Calculated properties

Ca₃SiO (Imma, orthorhombic), Pt at the Ca position (Pt_Ca) (11-fold site), substitution level 1/18
functional: DFT-HSE06
remark: doubtful: it includes the strain energy of another functional's geometry
substitution energy E_sub: 1.40 eV

MoP2 (Cmc21), Sb substituting for P (4-fold site), 1 in 24
functional: OFR2
remark: doubtful: it includes the strain energy of another functional's geometry
substitution energy E_sub: 1.54 eV

RuN₂ (Pnnm, orthorhombic), Bi at the Ru position (Bi_Ru), substitution level 1/8
functional: optPBE-vdW
remark: doubtful: it includes the strain energy of another functional's geometry
substitution energy E_sub: 2.70 eV

CuSbSnS₄ (Imma, orthorhombic), Pb at the Sb position (Pb_Sb), substitution level 1/4
functional: PET-MAD-S 1.6 (machine-learned potential)
substitution energy E_sub: -0.35 eV

tetragonal MoGe₂, In at the Ge position (In_Ge), substitution level 1/18
functional: DFT-PBEsol
substitution energy E_sub: 1.12 eV

AlB₂N₃ (Pm, monoclinic), S at the N position (S_N) (site 4 of 6), substitution level 1/36
functional: r²SCAN+D3(BJ)-ATM
remark: doubtful: the cell isn't fully relaxed
substitution energy E_sub: 4.70 eV

In2Ga5P2As5 (P1), Ge substituting for In (next to 4 As), 1 in 4
functional: PET-MAD-S 1.6+D3(BJ) (machine-learned potential)
substitution energy E_sub: 0.77 eV

Rb₃RhH₆ (Fm-3m, cubic), Ba at the Rb position (Ba_Rb) (6-fold site), substitution level 1/12
functional: WC
remark: doubtful: it includes the strain energy of another functional's geometry
substitution energy E_sub: 0.88 eV

Si4C (Imm2), Ga substituting for Si (site 2 of 5), 1 in 40
functional: BEEF-vdW
remark: doubtful: it includes the strain energy of another functional's geometry
substitution energy E_sub: 0.67 eV

Cd₂ZnSSe₂ (Pm, monoclinic), Br at the Se position (Br_Se) (site 3 of 4), substitution level 1/8
functional: DFT-HSE06
substitution energy E_sub: 1.18 eV

Ca₂Pt₃Cu (R-3m, rhombohedral), Mn at the Cu position (Mn_Cu), substitution level 1/4
functional: PET-OMat-S (machine-learned potential)
substitution energy E_sub: 0.05 eV

Ru₂Al₃ (I4/mmm, tetragonal), Ga at the Ru position (Ga_Ru), substitution level 1/18
functional: DFT-HSE06
remark: doubtful: it includes the strain energy of another functional's geometry
substitution energy E_sub: 1.88 eV

BaSrPt (F-43m, cubic), Pd at the Pt position (Pd_Pt), substitution level 1/8
functional: rev-vdW-DF2
remark: doubtful: it includes the strain energy of another functional's geometry
substitution energy E_sub: 0.67 eV

TiV₂Ir (F-43m, cubic), Hf at the vanadium position (Hf_V) (next to 4 Ti and 4 V), substitution level 1/16
functional: BEEF-vdW
remark: doubtful: it includes the strain energy of another functional's geometry
substitution energy E_sub: 0.83 eV

Cs₂TaBrI₅ (I4mm, tetragonal), Te at the Br position (Te_Br), substitution level 1/4
functional: DFT-PBEsol
substitution energy E_sub: 1.17 eV

Hf₂Zr₂C₃ (P-1, triclinic), N at the C position (N_C) (next to 3 Hf and 3 Zr), substitution level 1/12
functional: DFT (LDA)
remark: doubtful: it includes the strain energy of another functional's geometry
substitution energy E_sub: -2.99 eV